Q: What does r2SCAN give for TiRhCu in C2/c?
A: The Ti 3d PDOS per atom integrated over occupied states is 2.8, the centroid of the occupied Ti 3d PDOS (E_F = 0) is -2.36 eV, the Rh 4d PDOS per atom integrated over occupied states is 8.3, the centroid of the occupied Rh 4d PDOS (E_F = 0) is -2.99 eV, the Cu 3d PDOS per atom integrated over occupied states is 9.7 and the centroid of the occupied Cu 3d PDOS (E_F = 0) is -3.16 eV.

Q: What does r2SCAN give for La2Mg4PdCu in Amm2?
A: The Cu 3d PDOS per atom integrated over occupied states is 9.8 and the centroid of the occupied Cu 3d PDOS (E_F = 0) is -3.25 eV.

Task: estimate the r2SCAN result for NbPd9Al2 in P4/mmm.
Answer: Nb 4d PDOS per atom integrated over occupied states 3.9, centroid of the occupied Nb 4d PDOS (E_F = 0) -3.24 eV, Pd 4d PDOS per atom integrated over occupied states 9.3, centroid of the occupied Pd 4d PDOS (E_F = 0) -3.02 eV, Al 3p PDOS per atom integrated over occupied states 1.9 and centroid of the occupied Al 3p PDOS (E_F = 0) -3.87 eV

Q: What does r2SCAN give for Zr2Fe3Cu in P6_3/mmc?
A: The Zr 4d PDOS per atom integrated over occupied states is 3.3, the centroid of the occupied Zr 4d PDOS (E_F = 0) is -2.04 eV, the Fe 3d PDOS per atom integrated over occupied states is 6.8, the centroid of the occupied Fe 3d PDOS (E_F = 0) is -2.32 eV, the Cu 3d PDOS per atom integrated over occupied states is 9.6 and the centroid of the occupied Cu 3d PDOS (E_F = 0) is -3.46 eV.

Task: estimate the r2SCAN result for Pr2Mn3Cu9As7 in P-6.
Answer: As 4s PDOS per atom integrated over occupied states 1.6, centroid of the occupied As 4s PDOS (E_F = 0) -12.23 eV, As 4p PDOS per atom integrated over occupied states 4.2 and centroid of the occupied As 4p PDOS (E_F = 0) -4.36 eV

Task: estimate the r2SCAN result for LaNiCu11 in C2/m.
Answer: La 5d PDOS per atom integrated over occupied states 2.5, centroid of the occupied La 5d PDOS (E_F = 0) -3.10 eV, La 4f PDOS per atom integrated over occupied states 0.2, centroid of the occupied La 4f PDOS (E_F = 0) -2.31 eV, Ni 3d PDOS per atom integrated over occupied states 9.0 and centroid of the occupied Ni 3d PDOS (E_F = 0) -1.63 eV

Q: What does r2SCAN give for MnCmOTe2 in C2/m?
A: The Mn 3d PDOS per atom integrated over occupied states is 5.4, the centroid of the occupied Mn 3d PDOS (E_F = 0) is -3.37 eV, the Cm 6d PDOS per atom integrated over occupied states is 1.6, the occupied Cm 6d band center relative to the Fermi level is -4.30 eV, the Cm 5f PDOS per atom integrated over occupied states is 7.1 and the occupied Cm 5f band center relative to the Fermi level is -3.14 eV.

Q: What does r2SCAN give for MgZnGe in P4/nmm?
A: The Zn 3d PDOS per atom integrated over occupied states is 10, the centroid of the occupied Zn 3d PDOS (E_F = 0) is -8.17 eV, the Ge 4s PDOS per atom integrated over occupied states is 1.7, the centroid of the occupied Ge 4s PDOS (E_F = 0) is -9.04 eV, the Ge 4p PDOS per atom integrated over occupied states is 4.3 and the centroid of the occupied Ge 4p PDOS (E_F = 0) is -3.25 eV.

Q: What does r2SCAN give for CuGaMo2O8 in C2/c?
A: The Mo 4d PDOS per atom integrated over occupied states is 3.4, the VBM-referenced center of mass of the occupied Mo 4d partial DOS is -6.07 eV, the O 2p PDOS per atom integrated over occupied states is 4.8 and the VBM-referenced center of mass of the occupied O 2p partial DOS is -4.77 eV.

Q: What does r2SCAN give for Mg3CuGa3Ge2 in P-62m?
A: The Ge 4s PDOS per atom integrated over occupied states is 1.5, the centroid of the occupied Ge 4s PDOS (E_F = 0) is -8.81 eV, the Ge 4p PDOS per atom integrated over occupied states is 3.5 and the centroid of the occupied Ge 4p PDOS (E_F = 0) is -3.29 eV.

Q: What does r2SCAN give for Sr2MgPd4Al3 in P-4m2?
A: The Pd 4d PDOS per atom integrated over occupied states is 9.5, the centroid of the occupied Pd 4d PDOS (E_F = 0) is -3.47 eV, the Al 3p PDOS per atom integrated over occupied states is 2.4 and the centroid of the occupied Al 3p PDOS (E_F = 0) is -2.57 eV.

Q: What does r2SCAN give for CaLaY2 in R-3m?
A: The La 5d PDOS per atom integrated over occupied states is 2.5, the centroid of the occupied La 5d PDOS (E_F = 0) is -0.94 eV, the La 4f PDOS per atom integrated over occupied states is 0.1, the centroid of the occupied La 4f PDOS (E_F = 0) is -0.52 eV, the Y 4d PDOS per atom integrated over occupied states is 2.0 and the centroid of the occupied Y 4d PDOS (E_F = 0) is -0.80 eV.

Q: What does r2SCAN give for Cu2CoSiS4 in Pmn2_1?
A: The Cu 3d PDOS per atom integrated over occupied states is 9.7, the VBM-referenced center of mass of the occupied Cu 3d partial DOS is -2.00 eV, the Co 3d PDOS per atom integrated over occupied states is 7.5, the VBM-referenced center of mass of the occupied Co 3d partial DOS is -2.91 eV, the Si 3p PDOS per atom integrated over occupied states is 2.2 and the S 3p PDOS per atom integrated over occupied states is 4.8.

Task: estimate the r2SCAN result for Y3RuAl3Ge2 in P-62m.
Answer: Ge 4s PDOS per atom integrated over occupied states 1.3, centroid of the occupied Ge 4s PDOS (E_F = 0) -8.91 eV, Ge 4p PDOS per atom integrated over occupied states 3.1 and centroid of the occupied Ge 4p PDOS (E_F = 0) -2.71 eV

Task: estimate the r2SCAN result for BaZnV2O7 in P2_1/c.
Answer: Ba 5p PDOS per atom integrated over occupied states 5.9, VBM-referenced center of mass of the occupied Ba 5p partial DOS -9.90 eV, Zn 3d PDOS per atom integrated over occupied states 9.9, VBM-referenced center of mass of the occupied Zn 3d partial DOS -4.09 eV, V 3d PDOS per atom integrated over occupied states 3.0 and VBM-referenced center of mass of the occupied V 3d partial DOS -2.95 eV

Task: estimate the r2SCAN result for Ti20Ge9Sb3 in Pm.
Answer: Ti 3d PDOS per atom integrated over occupied states 3.0, centroid of the occupied Ti 3d PDOS (E_F = 0) -1.68 eV, Ge 4s PDOS per atom integrated over occupied states 1.4, centroid of the occupied Ge 4s PDOS (E_F = 0) -9.25 eV, Ge 4p PDOS per atom integrated over occupied states 3.2 and centroid of the occupied Ge 4p PDOS (E_F = 0) -3.20 eV

Task: estimate the r2SCAN result for Mg2Ru2Ga in P4/mbm.
Answer: Ru 4d PDOS per atom integrated over occupied states 7.7, centroid of the occupied Ru 4d PDOS (E_F = 0) -2.16 eV, Ga 4s PDOS per atom integrated over occupied states 1.3, centroid of the occupied Ga 4s PDOS (E_F = 0) -6.66 eV, Ga 4p PDOS per atom integrated over occupied states 2.5 and centroid of the occupied Ga 4p PDOS (E_F = 0) -2.89 eV

Task: estimate the r2SCAN result for La8Au2Si in C2/m.
Answer: La 5d PDOS per atom integrated over occupied states 2.3, centroid of the occupied La 5d PDOS (E_F = 0) -1.35 eV, La 4f PDOS per atom integrated over occupied states 0.1, centroid of the occupied La 4f PDOS (E_F = 0) -1.10 eV, Au 5d PDOS per atom integrated over occupied states 9.4 and centroid of the occupied Au 5d PDOS (E_F = 0) -4.92 eV

Task: estimate the r2SCAN result for Ba2H3I in P-3m1.
Answer: Ba 5p PDOS per atom integrated over occupied states 6.0, VBM-referenced center of mass of the occupied Ba 5p partial DOS -12.73 eV, H 1s PDOS per atom integrated over occupied states 1.6, VBM-referenced center of mass of the occupied H 1s partial DOS -1.90 eV, I 5p PDOS per atom integrated over occupied states 5.7 and VBM-referenced center of mass of the occupied I 5p partial DOS -3.07 eV

Task: estimate the r2SCAN result for Y2MnFeSi2 in P-4m2.
Answer: Y 4d PDOS per atom integrated over occupied states 2.2, centroid of the occupied Y 4d PDOS (E_F = 0) -2.10 eV, Mn 3d PDOS per atom integrated over occupied states 5.7, centroid of the occupied Mn 3d PDOS (E_F = 0) -2.87 eV, Fe 3d PDOS per atom integrated over occupied states 6.7 and centroid of the occupied Fe 3d PDOS (E_F = 0) -2.60 eV

Q: What does r2SCAN give for Zn4MnSe5 in Cm?
A: The Zn 3d PDOS per atom integrated over occupied states is 10, the VBM-referenced center of mass of the occupied Zn 3d partial DOS is -6.48 eV, the Mn 3d PDOS per atom integrated over occupied states is 5.3, the VBM-referenced center of mass of the occupied Mn 3d partial DOS is -2.52 eV, the Se 4p PDOS per atom integrated over occupied states is 5.2 and the VBM-referenced center of mass of the occupied Se 4p partial DOS is -2.55 eV.

Q: What does r2SCAN give for HfCo2Au in P4/mmm?
A: The Hf 5d PDOS per atom integrated over occupied states is 3.2, the centroid of the occupied Hf 5d PDOS (E_F = 0) is -3.32 eV, the Co 3d PDOS per atom integrated over occupied states is 7.9, the centroid of the occupied Co 3d PDOS (E_F = 0) is -1.89 eV, the Au 5d PDOS per atom integrated over occupied states is 9.5 and the centroid of the occupied Au 5d PDOS (E_F = 0) is -6.07 eV.

Q: What does r2SCAN give for Na5AgSi2S7 in C2/c?
A: The Ag 4d PDOS per atom integrated over occupied states is 9.9, the VBM-referenced center of mass of the occupied Ag 4d partial DOS is -2.83 eV, the Si 3p PDOS per atom integrated over occupied states is 2.2, the S 3p PDOS per atom integrated over occupied states is 4.9 and the VBM-referenced center of mass of the occupied S 3p partial DOS is -2.35 eV.

Q: What does r2SCAN give for Lu2CoB6 in Pbam?
A: The Lu 5d PDOS per atom integrated over occupied states is 2.2, the centroid of the occupied Lu 5d PDOS (E_F = 0) is -4.30 eV, the Lu 4f PDOS per atom integrated over occupied states is 14, the centroid of the occupied Lu 4f PDOS (E_F = 0) is -4.13 eV, the Co 3d PDOS per atom integrated over occupied states is 7.7 and the centroid of the occupied Co 3d PDOS (E_F = 0) is -2.53 eV.